BaCaFeF₇(010) surface (space group P2/c), a half-occupied layer of F termination above 2 F / r2SCAN+U / site-projected magnetic moment of the outermost Fe atoms 4.00 μ_B
Heusler Pd₂MnAl(110) surface, Pd₂MnAl termination above Pd₂MnAl / r²SCAN / site-projected magnetic moment of the outermost Mn atoms 4.30 μ_B
AgCrF₇(001) surface (space group Pnma), 2 F (out of CrF₂) termination above F, Cr (out of CrF₂), F, 2 F, F, Ag, Ag, F, 2 F, F, CrF₂, F, F and CrF₂ / r²SCAN / site-projected magnetic moment of the outermost Cr atoms 0.79 μ_B / site-projected magnetic moment of the outermost Ag atoms 0.41 μ_B
MnTiS₄(001) surface (space group P2/m), 2 S termination above MnTi / r2SCAN+rVV10 / site-projected magnetic moment of the outermost Mn atoms 2.92 μ_B
ScMn₂Ga₅(101) surface (space group I4/mmm), a half-occupied layer of Ga termination above Ga and Mn / r²SCAN / site-projected magnetic moment of the outermost Mn atoms 3.83 μ_B
FeNi2 (space group C2/m), (001) surface, ending in half a plane of Ni over Fe / r²SCAN / site-projected magnetic moment of the outermost Ni atoms 0.83 μ_B / site-projected magnetic moment of the outermost Fe atoms 3.25 μ_B
MnAl2Si (space group P63/mmc), (10-10) surface, ending in half a plane of Si over MnAl2 / r²SCAN / site-projected magnetic moment of the outermost Mn atoms 1.95 μ_B
CaMnSn(100) surface (space group P4/nmm), a half-occupied layer of CaMnSn termination above CaMnSn / r²SCAN / site-projected magnetic moment of the outermost Mn atoms 3.93 μ_B